Calculated properties

* an extra Zn atom in organosilicate glass (SiCOH) with CH2 as a quarter of its bridges, charge 0, mean over cells: PBEsol on r²SCAN geometries (remark: not checked against measurements; the glass is a bond-switching model) energy barrier to migrate 10 Å from the most stable site 2.57 eV
* RuO4 adsorbed on Ru(0001) precovered with 5.9 NH per nm², 1.02 nm² cell: optB88-vdW//rev-vdW-DF2 (remark: the same calculation in rev-vdW-DF2 missed its lab check on clean surfaces; an adsorbed state may be short-lived; it may split as it lands; a ligand has nearly left the adsorbed molecule) adsorption energy penalty vs. the clean surface (positive = weaker binding) 0.67 eV
* amorphous HfO₂ with 6.7 OH/nm², reaction O-H* + Ru(C6H6)(chd) → O-Ru(C6H6)(chd·H)* (Ru(C6H6)(chd) = (benzene)(1,3-cyclohexadiene)ruthenium), in-plane cell area 1.19 nm², pressure of the gas 10 Pa: transition-state theory on ωB97M-V//r²SCAN+rVV10 (remark: r2SCAN+rVV10 missed its lab check on sticking probabilities; a lower path may exist; one patch of a glass that a learned potential made; the product can fall back, so it assumes a further step that takes 1 s) log10 of the net turnover frequency in s⁻¹ at 150 °C, neglecting competing reactions -9.3, log10 of the net turnover frequency in s⁻¹ at 250 °C, neglecting competing reactions -9.0, log10 of the net turnover frequency in s⁻¹ at 350 °C, neglecting competing reactions -9.9, log10 of the net turnover frequency in s⁻¹ at 450 °C, neglecting competing reactions -10.6
* amorphous Ga-Zn-O with Ga:Zn = 1:2, 12 O atoms (those within 4 Å of the defect) at an O vacancy holding one H (charge +1; as H on metal; the missing O was bonded to 2 Ga and 1 Zn; nearest metals Ga at 1.8 Å, Zn at 1.9 Å, Zn at 2.5 Å, Ga at 3.2 Å and Zn at 3.6 Å): r²SCAN (remark: not checked against measurements; a learned potential made the glass; includes a lasting rearrangement of the glass; without the cell's charged background, about 0.2 eV higher per unit of positive charge) mean O 1s binding energy shift in the initial-state approximation, relative to the same atoms without the defect 0.14 eV
* wurtzite AlN in P63mc, Ge on Al's site, charge -1: r²SCAN Bader effective charge of an individual N atom at a distance of 4.9 Å from the defect center -2.41 e
* InGaZnO₄ quenched into the amorphous state at 270 K ps⁻¹, Ga atom (bonded to 4 O at 1.82 to 1.89 Å) (the lower in coupling of 2 such), pristine, quenched model 8: HSE06 on r²SCAN geometries (remark: such values missed their lab check; a learned potential made the glass) NQCC C_Q for Ga-71 12.7 MHz
* (La, Ta):HfO₂, antipolar orthorhombic Pbca, La/(all cations) = 3.12%, Ta/(all cations) = 3.12%, zero stress, one Hf₃₀LaTaO₆₄ special quasirandom structure (SQS): HSE06 on r²SCAN+rVV10 geometries (remark: not checked against measurements) theoretical bandgap energy (counting any defect levels) 5.3 eV
* single krypton atom on a pristine suspended graphene membrane, TS geometry for crossing the membrane: rev-vdW-DF2 on r²SCAN+rVV10 geometries (remark: bonds of the sheet break open) size of the largest atomic moment that opposes the main one (in its PAW sphere) 0.16 μB, size of the largest atomic moment (in its PAW sphere) 0.48 μB
* amorphous Ga2O3, Ga atom (neighbours O at 1.89, 1.91, 2.03 and 2.06 Å; H at 1.52 Å; nearest metal Ga at 2.84 Å; 1.52 Å from the defect) at an O vacancy holding one H (charge -1; as H on metal; the missing O was bonded to 3 Ga; nearest metals Ga at 1.6 Å, Ga at 1.6 Å, Ga at 2.1 Å, Ga at 3.3 Å and Ga at 3.4 Å): r²SCAN ΔSCF (remark: not checked against measurements; a learned potential made the glass; metals trap two of the electrons, and in HSE06 such forms are almost never as stable as charge +1; without the cell's charged background, about 0.2 eV higher per unit of positive charge) Ga 2p core-level binding energy shift relative to the Ga average in the defect-free film -0.30 eV
* dissociation of adsorbed MoO into adsorbed Mo and O on Mo(110): optB88-vdW//rev-vdW-DF2 (remark: the same calculation in rev-vdW-DF2 missed its lab check) barrier height from the adsorbed reactant to the transition state 0.16 eV
* α-AlF₃(11-20) surface, reaction Al(CH3)2* + F* → Al vacancy + AlF(CH3)2(g) at a top Al atom (originally bonded to 5 F), in-plane supercell area: 1.39 nm2: HSE06-D3(BJ)//r²SCAN+rVV10 (remark: not checked against measurements; a state may be metastable) energy to desorb the etch product 2.42 eV
* gas-phase silylation Pt(acac)2 + SiH4 → Pt(SiH3)(acac) + Hacac, Hacac: acetylacetone (enol), acac: acetylacetonate: PW6B95-D3(BJ)//ωB97X-D3(BJ) (remark: not checked against measurements; a species has a lower, rearranged form) ΔH of reaction at 298 K 100.2 kJ/mol
* Si(100)-(2×1) surface with every surface dimer terminated by one Cl per atom, etch step (*Ge)2(*SiCl)SiCl + Cl(g) → (*Ge)2SiCl2 + *SiCl• (Cl• breaking the Si-Si dimer bond; Ge in place of two of the site's Si neighbours), in-plane supercell area: 1.18 nm2: r²SCAN+rVV10 (remark: not checked against measurements; other bonds change too; without the halogen atom's spin-orbit coupling) energy of the product relative to the separated reactants -1.60 eV
* α-cristobalite SiO2(101) with 4.9 single silanols per nm², Ge atom (in Cl3GeH2HfO3; bonded to 3 O, and to O of the surface) of the adsorbed product of the step Ge-O-H* + HfCl4 → Ge-O-HfCl3* + HCl (earlier: GeCl4 binds at O-H and loses Cl as HCl, then H2O replaces the grafted group's Cl with OH, releasing HCl (three times)), coverage 0.61 per nm²: PBEsol ΔSCF on r²SCAN+rVV10 geometries (remark: its lab check passed, but had no case like this; a 3p hole stands in for the 3d one; the product may have lower forms) Ge 3d5/2 core ionization energy (relative to the vacuum level of the surface with no adsorbate, calibrated using one experimental peak) 37.68 eV
* MoSi₂ in I4/mmm, C11b-type, [100] tensile loading, transverse and shear stresses relaxed: GGA-PBEsol true stress at 1% tensile strain 3.66 GPa, true stress at 2.5% tensile strain 8.86 GPa, true stress at 5% tensile strain 16.7 GPa, true stress at 7.5% tensile strain 23.5 GPa, true stress at 10% tensile strain 29.2 GPa, true stress at 12.5% tensile strain 33.9 GPa
* SiClN(C(CH3)(NCH3))(CH3) adsorbed on Ni/Si-terminated NiSi(010) (axes b < a < c): rev-vdW-DF2 (remark: some starts fell apart, so it may be short-lived) adsorbate N–Si bond length 1.76 Å, adsorbate Si–Cl bond length 2.12 Å